Calculated properties

## V7Rh (space group Im-3m)
r2SCAN meta-GGA results
calculated band gap: 0.0 eV

## HfTeH2 (space group R3m)
TM results
energy of formation: -0.6 eV/atom